Computed values

- stannous oxide (SnO), sheet, under an in-plane biaxial strain of -1.6%: PBE+D3 calculated minimum direct band gap 2.705 eV
- Ca4Al6O13 (space group I-43m), -2% biaxial strain in the (001) plane: PBE energy difference ΔE with respect to the unstrained lattice 5.044 meV/atom, average in-plane stress (σxx + σyy)/2 (tensile > 0) -2.549 GPa
- Ba1 Bi1 Hg1 (space group P6̄m2): PBE calculated Eg 0.00 eV
- S5 Se1 W3, sheet, uniaxially strained by +0.75% along a shortest lattice vector: PBEsol conduction-band effective mass 0.31 mₑ
- Nb5 S8, sheet, under an in-plane biaxial strain of +3.2%: r2SCAN work function Φ 6.12 eV
- TiTa3O8 (space group P2/m): HSE06 calculated Eg 0.00 eV
- Al5 P4 Sb1 (space group Imm2), at the lattice parameters of Ga₅P₄Sb: PBE calculated minimum direct band gap 0.583 eV
- W3MoO12 (space group I4mm), at 3 GPa: PBEsol lattice parameter a 7.496 Å, c 7.801 Å, ρ_calc 6.361 g cm⁻³, average nearest-neighbor distance ⟨dNN⟩ 1.822 Å, shortest Mo nearest-neighbour distance 1.734 Å, distance from Mo to its farthest first-shell neighbor 1.885 Å
- Cu1 O3 Zn2 (space group Cm): PBEsol formation energy per atom -1.11 eV atom⁻¹
- La1 Ni3 (space group R3̄m), 12 GPa: PBE (remark: doubtful) DOS within ~0.4 eV of EF 0.746 states/eV per atom
- Ni1 Pd1 Si1 (space group F4̄3m): PW91 formation energy per atom -0.44 eV atom⁻¹
- Mo3 Re1 S8 (space group P6̄m2): rev-vdW-DF2 cell volume per atom 18.0 Å³ per atom
- SnPt3S2Se6, sheet: RPBE calculated Eg 1.02 eV
- Ge5 Si1 Sn4 (space group Imm2), +3% uniaxial strain parallel to [010]: rSCAN calculated Eg 0.00 eV
- C4 Ge3 Pb1 Si6 (space group R3m): MACE-MPA-0 (machine-learned potential) (remark: doubtful: it relaxed to a cell whose proportions differ from the given one's by over 8%; without LO-TO splitting) highest optical phonon frequency at Γ 801 cm^-1
- MgZn3F8 (space group Immm): AM05 calculated minimum direct band gap 4.188 eV
- AlB3N2P2 (space group Imm2): PBE+D3(BJ) (remark: doubtful) directional harmonic mean hole mass ⟨1/mh*⟩⁻¹ 0.456 mₑ
- CsTeSeO6 (space group Imma): PBE lattice parameter a 7.137 Å, cell length b 7.313 Å, c 10.22 Å, ρ_calc 5.422 g cm⁻³, average nearest-neighbor distance ⟨dNN⟩ 2.069 Å
- Ca1 K1 Nb1 O6 W1 (space group F4̄3m): TPSS DOS within ~0.2 eV of EF 0.239 states/eV per atom
- C5 Hf2 Si4 (space group R3̄m), at the lattice parameters of Ti₂Si₄C₅: rVV10 calculated Eg 0.00 eV
- As2 Ca1 Cd2 (space group P3̄m1), -1% equibiaxial strain in (0001): PBEsol+D3 directional harmonic mean hole mass ⟨1/mh*⟩⁻¹ 0.093 mₑ, energy difference ΔE with respect to the unstrained lattice 1.863 meV/atom, average in-plane stress (σxx + σyy)/2 (tensile > 0) -1.353 GPa
- Al1 As3 Ga2 (space group P3m1): PBEsol+D3(BJ) calculated minimum direct band gap 0.913 eV
- Hf1 Mo2 W2 Zr1 (space group Imm2), 3 GPa: PBEsol cell volume per atom 17.6 Å³ per atom
- Mg1 Pb1 Se1 Te1 (space group R3m): LDA elastic stiffness c13 26.85 GPa, elastic stiffness c33 84.50 GPa, elastic stiffness c44 6.35 GPa